Within r²SCAN, a neutral vacancy on the titanium sublattice (next to 9 Al and 3 Ti) in Ti4NbAl5 [Cm] (simulation box of 30 atoms) is found to have a density of states within about 0.4 eV of the Fermi level of 0.740 states/eV per atom.
Indium replacing zinc in Ta2FeIr2NiZn2 [P-4m2] (substitution level 1/8) was studied in GGA-PBEsol, where its lattice constant a equals 4.003 Å, its lattice constant c equals 6.942 Å, its mean distance from the doped site to its 12 nearest neighbours equals 2.762 Å and its change in volume per atom equals 1.348 %.
Nickel replacing rhodium (next to 1 As, 2 Rh and 5 Sn) in Rh4Sn3As [Pm] (substitution level 1/16) was studied in AM05 (remark: doubtful: it includes the strain energy of another functional's geometry), where its substitution energy equals 0.44 eV.
Within BEEF-vdW, Sc26CdN27 [Fm-3m] is found to have a density of states within about 0.4 eV of the Fermi level of 0.138 states/eV per atom.
A neutral vacancy on the hafnium sublattice in FeB-type hafnium monosilicide (simulation box of 32 atoms) was studied in GGA-PBEsol, where its density of states within about 0.4 eV of the Fermi level equals 0.362 states/eV per atom.
Within r²SCAN, the (10-10) surface of CaCuSn [P-62m] (19.1 Å film) is found to have a surface energy of 0.96 J/m2.
A neutral Co vacancy (site 1 of 2) in MgCo2BiO6 [R3] (40-atom cell, from the pure elements) was studied in r²SCAN, where its defect formation energy equals 3.14 eV.
Within HISS+SOC, a (10-10) slab of Nb2RuAl3 (around 13 Å in thickness, indices relative to the ordered structure's axes, outermost Al exchanged for Ti) is found to have a computed band gap of 0.00 eV.